First-principles data

## Rb2LaUSe4 (P2/m)
PBE results
max. atomic moment: 2.55 μB
μ_0M_s: 0.13 T
absolute spin polarisation at the Fermi level: 100 %
energy advantage of parallel spin alignment over the best alternative arrangement: 1 meV per magnetic atom